Compound	System	Method	Remark	Result
Si<sub>0.5</sub>Ge<sub>0.5</sub>(100)(2×1) with two F per dimer (one on each atom)	etch step (*Ge)(*Si)SiF2 + HF(g) → (*Ge)SiF3 + *SiH (HF breaking the Si-Si back bond; once the site has reacted with 1 F2), at the Si that starts bonded to F at 1.59, F at 1.59, Si at 2.34 and Ge at 2.38 Å, whose 2.34 Å bond breaks, 1.22 nm² cell	r²SCAN+rVV10	not checked against measurements; one random arrangement of the alloy	E<sub>ads</sub> of the reactant (negative if bound) -0.53 eV; ΔE<sub>rxn</sub> from isolated reactants to product -1.31 eV
hydrogen-terminated 4H-SiC(000-1) with one C-H bond per top-layer C atom	etch step (*Si)3CH + HF(g) → (*Si)2CH2 + *SiF (HF breaking the C-Si back bond), 0.98 nm² slab model	r²SCAN+rVV10	not checked against measurements; on the hexagonally stacked one of this polytype's two terraces	E<sub>ads</sub> of the reactant (negative if bound) -0.21 eV